Simulation summary

We ran HISS on the vacancy–Sn complex (V_O–Sn_Hf) in m-HfO2 (3-fold Hf-coordinated O site, mean distance 2.08 Å, total magnetic moment 1 μB for q = -1 and 0 μB for q = -2) (remark: the host also self-traps holes; such values missed their lab check) and found that its emission width at 0 K (hole capture at charge -2) is 0.47 eV.
When a Mn-for-Si substitution (Mn_Si) in beta-Si3N4 (net magnetization 3 μB (q = 0), 4 μB (q = -1)) is calculated with HISS (remark: such values missed their lab check), the emission width at 0 K (electron capture at charge 0) is 0.66 eV and the emission width at 0 K (hole capture at charge -1) is 0.58 eV.
When a Hg-for-Si substitution (Hg_Si) in 4H-SiC (h configuration on the Si sublattice, M(q = -1) = 1 μ_B, M(q = -2) = 0 μ_B) is calculated with HSE06 (remark: such values missed their lab check), the emission width at 0 K (electron capture at charge -1) is 0.33 eV and the emission width at 0 K (hole capture at charge -2) is 0.31 eV.
We ran HISS on the H–Pd complex (H_i–Pd_Si) in diamond cubic Si in #227 (net magnetization 0 μB (q = +1), 1 μB (q = 0)) (remark: such values missed their lab check) and found that its emission width at 0 K (electron capture at charge +1) is 0.09 eV and its emission width at 0 K (hole capture at charge 0) is 0.12 eV.